DD-PBE0 on HSE06 geometries predicts that the La-Ge pair (La_Zr–Ge_Zr) in m-ZrO2 (charge 0, spin 1/2, about C1 symmetry, nucleus: Ge with 6 O at 1.87 to 2.03 Å, part of the defect, 2.92 Å from the atom with the most spin) (remark: a lower, rearranged state exists; the isotropic part lacks core polarization) has an isotropic ⁷³Ge hyperfine coupling a of 4.86 MHz and an axial ⁷³Ge hyperfine coupling b (A∥ = a + 2b) of 0.16 MHz.
r2SCAN+rVV10//rev-vdW-DF2 predicts that the reaction W(CH3)Br4* + H* → WBr4* + CH4* on W(110) (remark: this method puts whole depositions too far uphill) has a reaction energy (each species adsorbed separately) of 0.05 eV.
rev-vdW-DF2 on r2SCAN+rVV10 geometries gives the reaction Si-O + H2S → Si-SH + H-O of one molecule with one Si-O bond in Si28B6P4O75 glass (a borophosphosilicate with Si, B and P in the atomic proportions 14:3:2) (for the bond with the lowest-energy transition state found) (remark: barely checked against measurements; the glass is a bond-switching model; probably about 0.2 eV too low, to judge by coupled cluster on molecules) an activation barrier (from the molecule's lowest state beside the bond) of 1.07 eV.
ωB97X-D3(BJ) predicts that the pre-reaction complex of the gas-phase protolysis Ti(NH2)2I2 + NH3 → Ti(NH2)3I + HI (2S+1 = 1) has a Ti-I distance (bond that the reaction breaks) of 2.63 Å, a Ti-I Mayer bond order (bond that the reaction breaks) of 0.98, a H-N distance (bond that the reaction breaks) of 1.02 Å, a H-N Mayer bond order (bond that the reaction breaks) of 0.96, a Ti-N distance (bond that the reaction forms) of 2.31 Å and a Ti-N Mayer bond order (bond that the reaction forms) of 0.35.
HSE06 gives a C vacancy with added 3 H near the interface of SiO2 on the polar faces of 4H-SiC (3.8 Å into the 4H-SiC from interface 1, the Si face, (0001), of 4H-SiC against SiO2) (remark: one site in one model; a metastable level; this method missed its lab check) a transition level above valence band of 4H-SiC (+3/+2) of 1.05 eV.
r²SCAN gives Si substituting for Ni at the coincidence interface of Si-terminated NiSi2(111) with N-terminated TiN(111) (one antisite atom per 0.88 nm², 7:12 coincidence of surface cells, 10.9° rotation, TiN strained by -2.8% and -2.8%) (remark: not checked against measurements; an idealized interface, with no sites tried inside the TiN; the conductor would break within itself first; the fracture surfaces are metastable) a free-surface segregation energy from a substitutional site in bulk NiSi2 (negative if bound) (antisite atom on the NiSi2 fracture surface) of -3.22 eV.
HSE06//r2SCAN+rVV10 predicts that the reaction HF(g) → F(surface) + 1/2 H2(g) on Si(111):F with one F on every top-layer Si atom, plus 1.7 adsorbed F per nm² (periodic surface cell, 1.15 nm² in area) (remark: r2SCAN+rVV10 missed its lab check on metals; a rebuilt layer, which a real surface needn't reach) has a mean reaction energy (from zero up to this coverage) of -0.27 eV.
rev-vdW-DF2 gives cyclo[CCHCHCHCH] adsorbed on Si-terminated PtSi(011) (axes b < a < c) precovered with 15.8 Si per nm² (slab area 1.58 × 10⁻¹⁴ cm² per cell) (remark: the surface itself rearranges; the search may have missed a lower arrangement of the layer) a net Bader charge on the adsorbate of -1.29 e, a work function change on adsorption of -0.27 eV and a highest harmonic wavenumber of the adsorbate of 3134 cm-1.
LAK on r2SCAN geometries predicts that a Ga atom (bonded to 4 O; to 5 O without the defect; 2.36 Å from the defect) at an O vacancy (charge +2; the missing O was bonded to 3 Ga; nearest metals Ga at 2.4 Å, Ga at 2.5 Å, Ga at 2.7 Å, Ga at 3.1 Å and Ga at 3.7 Å) in Ga2O3 with an amorphous structure (remark: such values missed their lab check; a learned potential made the glass; includes a lasting rearrangement of the glass) has a quadrupole coupling C_Q of ⁷¹Ga of 16.7 MHz.
G0W0@ωB97X-D3(BJ)//ωB97X-D3(BJ) predicts that gaseous PCl2(OEt) (name: dichloro(ethoxy)phosphine) has a binding energy of occupied level 1 (counted from the highest, with levels of like energy grouped) of 10.2 eV, a binding energy of occupied level 2 (counted from the highest, with levels of like energy grouped) of 11.4 eV, a binding energy of occupied level 3 (counted from the highest, with levels of like energy grouped) of 11.8 eV, a binding energy of occupied level 4 (counted from the highest, with levels of like energy grouped) of 12.1 eV, a binding energy of occupied level 5 (counted from the highest, with levels of like energy grouped) of 13.0 eV and a binding energy of occupied level 6 (counted from the highest, with levels of like energy grouped) of 13.2 eV.
r²SCAN gives yttrium at the Σ7 (21-30)[0001] symmetric tilt grain boundary in hcp ruthenium (0.61 nm² per solute atom) (remark: not checked against measurements; the host has moments that may be an artifact) a free-surface segregation energy from a substitutional site in bulk Ru (negative if bound) (solute left where the cleavage finds it) of -3.80 eV.
PBEsol gives tantalum at the symmetric [1-10] tilt boundary Σ3 (112) of fcc rhodium (segregant areal density 1.41 nm^-2) (remark: the same calculation in r2SCAN missed its lab check; the solute's site lies off the boundary plane) a segregation energy from its most stable site in bulk Rh (negative if bound) (most stable site) of 0.08 eV.